## amorphous oxide of In and Ga in the atomic ratio 1:1, O atom (neighbours Ga at 1.85 Å (which has 5 O), In at 2.02 Å (6 O), In at 2.22 Å (6 O)), quenched sample no. 2, free of defects, convolved with a 1 eV broadening function, energies calibrated on the observed peak of ZnO
r2SCAN with half a core hole results
remark: not checked against measurements; a learned potential made the glass
O K-edge XAS peak cross-section (1st of 5 peaks): 0.75 Mb
peak absorption cross section at the oxygen K edge (2nd peak out of 5): 1.04 Mb
peak absorption cross section σ_peak at the oxygen K edge (3rd peak out of 5): 0.71 Mb
O K-edge NEXAFS peak height (absolute cross section, 4th of 5 peaks): 0.94 Mb
O K-edge NEXAFS peak height (absolute cross section, 5th of 5 peaks): 0.48 Mb

## a-In2O3, O atom (neighbours In at 2.15 Å (which has 5 O), In at 2.15 Å (5 O), In at 2.18 Å (5 O), In at 2.41 Å (5 O)), quenched sample no. 2, free of defects, convolved with a 1 eV broadening function, energies calibrated on the observed peak of ZnO
r2SCAN with a full core hole results
remark: not checked against measurements; a learned potential made the glass
O K-edge XAS peak cross-section (1st of 3 peaks): 1.22 Mb
peak absorption cross section at the oxygen K edge (2nd peak out of 3): 0.68 Mb
peak absorption cross section σ_peak at the oxygen K edge (3rd peak out of 3): 0.50 Mb